Calculated properties

formula, symmetry, case, theory, remark, result, measured
Pd1 Se1, R3̄m, -, DFT (LDA), -, N(E) within ~0.2 eV of E_F 0.539 states/eV per atom; Fermi velocity averaged over the Fermi surface 6.865 10⁵ m/s, -
La3 N1 Zn1, P4/mmm, -, DFT (LDA), -, N(E) within ~0.2 eV of E_F 0.870 states/eV per atom, -
Nb2 Se1 Te5 Zr1, P3m1, under biaxial strain of -1.2% in the (0001) plane, vdW-DF-cx, -, N(E) within ~0.2 eV of E_F 0.673 states/eV per atom, -
Hf1 Nb1 S6 Sr2, P4/mmm, -, DFT-HSE06, "doubtful: the k-mesh, or the interpolation on it, may be too coarse", N(E) within ~0.2 eV of E_F 0.129 states/eV per atom, -
Pd5SnPb, P4/mmm, "+1% uniaxial strain along [001], other dimensions held", DFT-PBEsol, -, N(E) within ~0.2 eV of E_F 0.249 states/eV per atom; E(ε) − E(0) 0.929 meV/atom; uniaxial tensile stress (negative in compression) 1.871 GPa, -
Hf2Pd3Au4, C2/m, +0.8% uniaxial strain along [010], GAM, -, N(E) within ~0.2 eV of E_F 0.367 states/eV per atom, -
Hf2 O1, P3̄m1, -, DFT-PBEsol, -, N(E) within ~0.2 eV of E_F 0.250 states/eV per atom; Fermi velocity averaged over the Fermi surface 6.315 10⁵ m/s, -
Ru1 W2, I4/mmm, -, SCAN+rVV10, -, N(E) within ~0.2 eV of E_F 0.990 states/eV per atom; Fermi velocity averaged over the Fermi surface 4.550 10⁵ m/s, -
Ag1 Al1 Cu2 Te4, I4̄2m, -, DFT-PBEsol, -, N(E) within ~0.2 eV of E_F 0.612 states/eV per atom; polycrystalline shear modulus in the Voigt-Reuss-Hill approximation 8.95 GPa; VRH-averaged elastic modulus E 25.53 GPa; elastic stiffness coefficient c11 63.31 GPa; elastic stiffness coefficient c12 57.63 GPa; elastic stiffness coefficient c13 53.41 GPa, -
Ag2 Ni1 O4 Pb1, P2/m, constrained to the Na₂NiPbO₄ lattice, DFT-r2SCAN, -, N(E) within ~0.2 eV of E_F 0.135 states/eV per atom; spin polarisation near the Fermi level 78.54 %; largest atomic spin magnetic moment 1.610 μB, -
TiSiGe, Amm2, +1.5% biaxial strain in the (010) plane, MGGAC, -, N(E) within ~0.2 eV of E_F 0.240 states/eV per atom, -
S, I4/mmm, -, rev-vdW-DF2, -, N(E) within ~0.2 eV of E_F 0.336 states/eV per atom; Fermi velocity averaged over the Fermi surface 8.558 10⁵ m/s; polycrystalline shear modulus in the Voigt-Reuss-Hill approximation 13.16 GPa; VRH-averaged elastic modulus E 34.05 GPa; elastic stiffness coefficient c11 100.5 GPa; elastic stiffness coefficient c12 0.87 GPa, "S (Fddd): Young's modulus 19.5 GPa; S (orthorhombic, Fddd): shear modulus 5.3 GPa (single crystal, 298 K, isotropic aggregate value)"
NiAs-type MoN, P63/mmc, at 1.5 GPa, MS0, -, N(E) within ~0.2 eV of E_F 0.448 states/eV per atom; Fermi velocity averaged over the Fermi surface 7.253 10⁵ m/s, -
A15 V₃Au, Pm3̄n, -2% axial strain in the [110] direction, MS-B86bl, -, N(E) within ~0.2 eV of E_F 1.599 states/eV per atom, -
Ga1 Ir3 La4, Pmm2, pressure: 3 GPa, DFT-PBEsol, -, N(E) within ~0.2 eV of E_F 0.560 states/eV per atom, -
Co2 Ni2 Sn1 U1, Imm2, -, AM05, "doubtful: the average over energy may be far from the value at the Fermi level itself, and can even change the other way", N(E) within ~0.2 eV of E_F 1.178 states/eV per atom, -
AgAl, Pm-3m, -, DFT (LDA), -, N(E) within ~0.2 eV of E_F 0.442 states/eV per atom; Fermi velocity averaged over the Fermi surface 7.784 10⁵ m/s, -
C2 Nb3 P2 Ti1, P3m1, -, LDA (VWN), -, N(E) within ~0.2 eV of E_F 0.276 states/eV per atom, -
Mg1 P2 Tl2, P6₃/mmc, -, PBEsol+D3(BJ), -, N(E) within ~0.2 eV of E_F 0.183 states/eV per atom, -
Au3 Cu1 La2 Sn4, P4̄m2, under biaxial strain of -0.8% in the (110) plane, DFT-PBEsol, -, N(E) within ~0.2 eV of E_F 0.387 states/eV per atom; E(ε) − E(0) 1.385 meV/atom; mean in-plane stress (negative in compression) -1.091 GPa, -
Ag3 Al3 Ni1, R3m, -, DFT-PBEsol, -, N(E) within ~0.2 eV of E_F 0.360 states/eV per atom, -
Ta4SnC2Se, P-6m2, +3% uniaxial strain along [1-100], AM05, -, N(E) within ~0.2 eV of E_F 0.360 states/eV per atom, -
Sc4PbTe3, Pm-3m, -, r2SCAN+SOC, -, N(E) within ~0.2 eV of E_F 0.482 states/eV per atom, -
Ni2 Pd1 Sn4, R3̄m, -, optPBE-vdW, -, N(E) within ~0.2 eV of E_F 0.400 states/eV per atom, -